With AM05, we obtain for a Ta₅RhPt₄(101) slab in P4/mmm (11.1 Å thick) (remark: doubtful: it includes the strain energy of another functional's geometry) a surface energy of 3.20 J/m2.

Calculations on a ThIrBi(110) slab in F4̄3m (7.2 Å thick) with r2SCAN meta-GGA yield a surface energy of 1.08 J/m2.

With MACE-MPA-0 (machine-learned potential), we obtain for a monoclinic zirconia(110) slab (10.9 Å thick) a surface energy of 1.10 J/m2. When ZrO2 (monoclinic, P21/c) is measured, the mean surface energy is 3.4 J/m² (surface enthalpy, anhydrous surface, averaged over facets, calorimetry on nanoparticles).

With DFT (PBEsol), we obtain for a Sc₂NiAl(110) slab in P4/mmm (6.8 Å thick) a surface energy of 1.54 J/m2.

With DFT (PBEsol), we obtain for a CaPb(110) slab in P4/mmm (10.1 Å thick) a surface energy of 0.54 J/m2.

Calculations on a B19 VPt(001) slab in Pmma (9.5 Å thick) with r2SCAN+SOC (remark: doubtful: it includes the strain energy of another functional's geometry) yield a surface energy of 2.17 J/m2.

With HSE06 hybrid DFT, we obtain for the (11-20) surface of Ba2PtNi in R3m (8.6 Å film) (remark: doubtful: it includes the strain energy of another functional's geometry) a surface energy of 0.45 J/m2.

Calculations on the (10-10) surface of Sc3PtGa5 in P-62m (17.2 Å film) with r2SCAN meta-GGA yield a surface energy of 1.58 J/m2.

With DFT-LDA, we obtain for a Sc₅SbSe₅(100) slab in C2/m (5.8 Å thick) (remark: doubtful: it includes the strain energy of another functional's geometry) a surface energy of 1.55 J/m2.

Calculations on the (101) surface of Ni2AuIn2 in P4/mbm (12.0 Å film) with HSE06 hybrid DFT (remark: doubtful: it includes the strain energy of another functional's geometry) yield a surface energy of 1.24 J/m2.

With PET-MAD-S 1.6 (machine-learned potential), we obtain for a Sr₂Ca(110) slab in I4/mmm (5.8 Å thick) a surface energy of 0.41 J/m2.

Calculations on a K₂PdTe₂(100) slab in Immm (8.0 Å thick) with DFT (PBEsol) yield a surface energy of 0.62 J/m2.

Calculations on a magnesium bismuthide(0001) slab in R3̄c (14.3 Å thick) with HSE06 hybrid DFT (remark: doubtful: it includes the strain energy of another functional's geometry) yield a surface energy of 0.34 J/m2.

With r2SCAN meta-GGA, we obtain for a Cu₂NiO₃(100) slab in Pmmn (7.9 Å thick) (remark: not the ground state) a surface energy of 0.83 J/m2.

Calculations on an ordered In₀.₂Al₀.₈As₀.₆Sb₀.₄(100) slab in C2 (18.8 Å thick) with r2SCAN meta-GGA yield a surface energy of 1.22 J/m2.

With PET-MAD-S 1.6 (machine-learned potential), we obtain for a BeZnS₂(100) slab in Pmn2₁ (10.8 Å thick) a surface energy of 0.55 J/m2.